Computed values

With MACE-MPA-0 (machine-learned potential), we obtain for HfTi3CN3 [#99] a volume of 10.4 Å³/atom.

Calculations on CaNi4O8 [R-3m] (-1.5% uniaxial strain along [0001]) with HISS yield a volume of 11.6 Å³/atom.